According to HSE06 on r2SCAN geometries, an H atom (neighbours In at 1.88 Å (which has 4 O), In at 2.01 Å (5 O), In at 2.15 Å (5 O); nearest O at 2.45 and 2.54 Å) at an O vacancy with one H 3.5 Å away (charge 0; as H on metal; the missing O was bonded to 3 In; the metals nearest to the vacant site are In at 2.0 Å, In at 2.3 Å, In at 2.5 Å, In at 2.8 Å and Zn at 3.4 Å) in amorphous phase of In-Ga-Zn-O with 5:1:6 cation stoichiometry (remark: a learned potential made the glass; it may ionize in a larger cell; this form is never the stable one in HSE06) has a net s spin on the atom (in its PAW sphere) of 0.005 electrons. At the PBEsol with a finer k-mesh on r2SCAN+rVV10 geometries level, an orthorhombic (Pca2_1) Hf0.5Zr0.5O2(001) ferroelectric capacitor with Ta-terminated TaN(111) electrodes at zero bias (8 cation planes thick, ordered alloy, rock-salt TaN strained to fit the film, abrupt single-domain model, polarization counted from cubic fluorite, with 1/2 N added for each outermost cation at its top interface, polarized away from the top interface) (remark: not checked against measurements; an electrode reconstructed; an electrode reconstructed in the reference capacitor; includes any change in the interface's reconstruction) shows an energy change from the stoichiometric interface (relative to N2 at 0 K, uncorrected) of -3.92 eV per N added. At the DFT (r2SCAN) level, a Zn atom (bonded to 4 O; 2.72 Å from the defect) at an O vacancy holding one H (charge +1; as H on metal; the missing O was bonded to 3 Zn; nearest metals Zn at 1.7 Å, Zn at 1.8 Å, Zn at 2.7 Å, Zn at 2.9 Å and Zn at 3.2 Å) in amorphous In-Zn mixed oxide with a molar In-to-Zn ratio of 1:2 (remark: such values missed their lab check; a learned potential made the glass) shows a quadrupole coupling C_Q of ⁶⁷Zn of 30.5 MHz and a field-gradient asymmetry η of 0.65. According to DFT (r2SCAN), an O atom (bonded to 2 In and 1 Ga; 3.70 Å from the defect) at interstitial H (charge +1; as a hydroxyl; nearest metals Ga at 2.4 Å, Ga at 2.5 Å, Ga at 2.9 Å, In at 3.0 Å and Ga at 3.1 Å) in amorphous In-Ga mixed oxide with a molar In-to-Ga ratio of 1:5 (remark: such values missed their lab check; a learned potential made the glass; includes a lasting rearrangement of the glass) has a quadrupole coupling C_Q of ¹⁷O of 5.00 MHz and a field-gradient asymmetry η of 0.73. At the r2SCAN+rVV10 on r2SCAN geometries level, the recoil ejection of HfCl2 from the surface of reconstructed m-HfO2(001) (initially bare) with 5.7 per nm² of O→2 Cl substitutions (kick along the outward normal to the group HfCl2 as a whole, which has 1 Hf-O and 2 Hf-Cl bonds to the surface and whose Hf lies 1.98 Å below the highest atom, 1.06 nm² cell at 0 K) (remark: not checked against measurements) shows a frozen-atom removal energy (to take neutral HfCl2 far away with every atom frozen) of 11.90 eV. According to rev-vdW-DF2, the band of the rock of CH2 bonded to C and Ru (mixed with the rock of CH3 bonded to C; C-C stretch of CH3 bonded to C; the higher in wavenumber of 2 such; one mode per cell) at the reacting site after the step Ru(dmbd)(CO)3 → Ru(dmbd)(CO)2* + CO* (dmbd = 2,3-dimethylbutadiene) on uncovered (111) face of aluminum (1.1 nm² cell) (remark: not checked against measurements; the product may have lower forms) has an infrared intensity (per cell, field normal to the surface) of 0.5 km/mol. At the r2SCAN+rVV10//rev-vdW-DF2 level, the decomposition of Ni(CH2CHCH2)2* to Ni(CH2CHCH2)(CH2CHCH)* + H* over Ni/Si-terminated NiSi(111) in the presence of coadsorbed CH3 (5.2 nm⁻²) (1.16 nm² cell) (remark: the same calculation in rev-vdW-DF2 missed its lab check on clean surfaces' barriers; the surface itself rearranges; the layer rearranges into a higher form than its reference, and a lower one may exist; it binds differently on the clean surface) shows an energy of the transition state less that on the clean surface, both relative to the gas of 3.05 eV. According to BEEF-vdW on rev-vdW-DF2 geometries, an ordered monolayer of the carboxylic acid C12H24O2 (R-COOH → RCOO* + H*, R = undecyl, H* on a surface anion) on pristine (0001) face of the α polymorph of Al2O3 (remark: this kind of calculation missed its lab check) has a packing density with the lowest energy per molecule (out of 2.56, 3.41 and 5.11) of 2.56 molecules/nm². At the DFT (LDA) level, Sn-substituted Ruddlesden-Popper Sr5Ti4O13 (1 Sn on Ti sites per 2 f.u.) (stress-free, space group C2, the ideal Ruddlesden-Popper cell's axes a ≤ b, single domain at 0 K and fixed strain) (remark: the same calculation in r2SCAN+rVV10 missed its lab check; functionals disagree on whether it's polar; its symmetry isn't settled) shows a mean static permittivity of 127, a static permittivity along a of 167, a static permittivity along b of 171 and a static permittivity along c of 42.8. At the r2SCAN + transition-state theory with a kT/h prefactor level, an interface-adjacent O vacancy for o-Hf0.5Zr0.5O2(100) on a-Al2O3 (1.3 Å into the amorphous Al2O3 from interface 1, total charge 0, reaction: the O vacancy + H2 → 2 H on its cations) (remark: one path at one site in one model; the H2 is bound to the site; not checked against measurements) shows a log10 of the zero-point-corrected reverse rate per second (at 125 °C) of -14.6 and a log10 of the zero-point-corrected reverse rate per second (at 400 °C) of -3.1. At the LAK on r2SCAN geometries level, an O atom (bonded to 1 In and 2 Ga; 3.01 Å from the defect) at an O vacancy holding one H (charge -1; as H on metal; the missing O was bonded to 3 In and 1 Ga; nearest metals In at 1.9 Å, Ga at 2.1 Å, In at 2.1 Å, In at 2.6 Å and In at 3.3 Å) in amorphous In-Ga mixed oxide with a molar In-to-Ga ratio of 2:1 (remark: such values missed their lab check; a learned potential made the glass; the structure isn't a minimum in HSE06; it may ionize in a larger cell; metals trap two of the electrons, and in HSE06 such forms are almost never as stable as charge +1) shows a quadrupole coupling C_Q of ¹⁷O of 5.93 MHz. At the optB88-vdW//rev-vdW-DF2 level, the reaction Ru(Me-amd)2(CO)2* → Ru(CH3NC(CH3)NCH2)(Me-amd)(CO)2* + H* on Ru(0001) precovered with 3.8 NH per nm² (1.59 nm² cell, Me-amd: N,N'-dimethylacetamidinate) (remark: the same calculation in rev-vdW-DF2 missed its lab check on clean surfaces' barriers; the clean surface was searched harder than the layer) shows an energy of the transition state less that on the clean surface, both relative to the gas of 1.07 eV.